pristine Pd-terminated (112̄0) surface of Fe₂P-type Pd₂Si, cut with its top layer 0.44 Å above the next (Pd) layer, primitive surface cell | r²SCAN | top-layer relaxation (negative inward): 30.9 %
L12 Al3Lu(111) with a flat, clean surface, 120 Å² surface cell | r²SCAN | top-layer relaxation (negative inward): 2.1 %
pristine (010) surface of MnP-type PdSi, primitive surface cell | r²SCAN | top-layer relaxation (negative inward): -8.8 %
P21/m AuAl(010) with a flat, clean surface, primitive surface cell, cell with β = 92° | r²SCAN | top-layer relaxation (negative inward): -12.4 %
pristine Al-terminated (210) surface of CsCl-type RuAl, primitive surface cell | r²SCAN | top-layer relaxation (negative inward): -21.8 %
Al-terminated C15 Al2Sc(100) with a flat, clean surface, primitive surface cell | r²SCAN | top-layer relaxation (negative inward): 7.2 %
fcc Cu(331) with a flat, clean surface, primitive surface cell | r²SCAN | top-layer relaxation (negative inward): -14.2 %
Al-terminated C15 Al2La(111) with a flat, clean surface, cut with its top layer 1.76 Å above the next (La) layer, primitive surface cell | r²SCAN | top-layer relaxation (negative inward): -14.4 %